Computed values

Calculations on Al₉In₃S₁₄ (Pm, no. 6) with PBEsol (remark: doubtful: the cell and its end members may not have kept one structure) yield a ΔE_mix vs. P21/m In₆S₇ and P21/m Al₆S₇ of -12.21 meV atom⁻¹.
With r²SCAN, we obtain for Al₃In₉S₁₄ (Pm, no. 6) (remark: doubtful: it includes the strain energy of another functional's geometry) a ΔE_mix vs. P21/m In₆S₇ and P21/m Al₆S₇ of 20.77 meV atom⁻¹.